Calculated properties

compound; space group; functional; remark; energy of mixing from KMnCl3 and RbMnCl3 in the P4/mbm structure [meV/atom]
RbKMn2Cl6; Cmmm; LDA; doubtful: it includes the strain energy of another functional's geometry; 2.569